Task: estimate the hybrid DFT (HSE06) result for chalcopyrite CdSiAs2 (I-42d).
Answer: lattice constant a 5.918 Å and lattice constant c 10.96 Å
Experimentally, CdSiAs2 (I-42d) has a = 5.884, c = 10.882 Å (chalcopyrite, 298 K).

Q: What does DFT (r2SCAN) give for substitutional Li on the Au site in Mn2AuC (R-3m) (25% Li)?
A: The lattice constant a is 2.896 Å, the lattice constant c is 19.92 Å, the mean distance from the doped site to its 12 nearest neighbours is 2.847 Å and the change in volume per atom is -1.035 %.

Q: What does hybrid DFT (HSE06) give for substitutional Mg on the Zn site in zinc silicate phase II (1 in 8)?
A: The lattice constant a is 7.037 Å, the lattice constant c is 6.488 Å, the mean distance from the doped site to its 4 nearest neighbours is 1.966 Å and the change in volume per atom is -0.200 %.

Q: What does DFT-PBEsol give for substitutional Al on the Fe site (next to 8 Fe) in Fe6Co2PtNi (P4mm) (16.7% Al)?
A: The lattice constant a is 2.674 Å, the lattice constant c is 16.28 Å, the mean distance from the doped site to its 8 nearest neighbours is 2.523 Å and the change in volume per atom is 0.941 %.

Task: estimate the DFT (r2SCAN) result for substitutional Al on the Zn site in Y2Co2Zn (P4/mbm) (1 in 6).
Answer: lattice constant a 6.932 Å, lattice constant c 3.984 Å, mean distance from the doped site to its 4 nearest neighbours 2.665 Å and change in volume per atom 4.847 %

Q: What does DFT (r2SCAN) give for substitutional Cu on the Mn site in MnIr2Ga (Fm-3m) (1 in 8)?
A: The lattice constant a is 6.039 Å, the mean distance from the doped site to its 8 nearest neighbours is 2.599 Å and the change in volume per atom is -0.299 %.

Task: estimate the r2SCAN+rVV10 result for Mo3Re2S7Te3 (Cm).
Answer: lattice constant a 13.24 Å, lattice constant b 3.222 Å and lattice constant c 15.09 Å

Task: estimate the DFT (r2SCAN) result for substitutional Sn on the Ge site (5-fold site) in ThIr2Ge2 (Cmme) (1 in 12).
Answer: lattice constant a 6.058 Å, lattice constant b 6.056 Å, lattice constant c 10.16 Å, mean distance from the doped site to its 5 nearest neighbours 2.624 Å and change in volume per atom 1.545 %